First-principles data

r²SCAN+rVV10 gives Pb2HfTiO6 (space group Pmm2) (remark: doubtful) an effective mass of electrons of 1.16 m0.
GGA-PBEsol gives yttrium niobate (YNbO4) (space group P-1) an effective mass of electrons of 1.62 m0.
GGA-PBEsol predicts that PbSrTi2O6 (space group P4mm) (on the lattice of BaSrTi2O6) (remark: doubtful) has an effective mass of electrons of 0.72 m0.
mBJ predicts that In2GaAlO6 (space group R3) has an effective mass of electrons of 0.33 m0.
GGA-PBE predicts that PZT 50/50 (Pb2ZrTiO6) (space group P4/mmm) (remark: doubtful) has an effective mass of electrons of 0.78 m0.
rSCAN predicts that Mg2CdZn3O6 (space group P3m1) has an effective mass of electrons of 0.26 m0.
DFT-LDA gives CdMnSeTe (space group R3m) (+2% uniaxial strain along [0001], other dimensions held) (remark: not the ground state) an effective mass of electrons of 0.69 m0.
GGA-PBEsol gives ordered ZnSe0.8Te0.2 (space group I-4m2) (+4.5% shear strain between [110] and [001]) an effective mass of electrons of 0.09 m0.
GGA-PBEsol gives In6WO12 (space group R-3) an effective mass of electrons of 0.24 m0.
vdW-DF2 gives Lu2GaScO6 (space group P-6m2) an effective mass of electrons of 0.85 m0.
GGA-PBE predicts that AlGaO3 (space group R3c) has an effective mass of electrons of 0.32 m0.
r²SCAN gives CaCl2-type calcium bromide an effective mass of electrons of 0.80 m0.